Simulation summary

the gas-phase reaction GaMe3 + H2O → GaMe2(OH) + CH4 was studied in CCSD(T)//PBE0-D3(BJ) (remark: not checked against measurements), where its reaction enthalpy at 298 K equals -85.5 kJ/mol.

Within CCSD(T)//PBE0-D3(BJ), the gas-phase reaction AsH2(nPr) → AsH3 + propene (remark: not checked against measurements) is found to have a reaction enthalpy at 298 K of 86.0 kJ/mol.